Calculated properties

Q: What does r2SCAN give for a Ga atom (bonded to 4 O; 3.87 Å from the defect) at an O vacancy (charge 0; the missing O was bonded to 3 In and 1 Ga; nearest metals Ga at 1.8 Å, In at 2.0 Å, In at 2.0 Å, In at 2.8 Å and In at 3.6 Å) in amorphous InGaO_x (In/Ga = 1/2) (remark: such values missed their lab check; a learned potential made the glass)?
A: The ⁷¹Ga quadrupolar coupling constant C_Q is -14.8 MHz and the quadrupolar asymmetry is 0.88.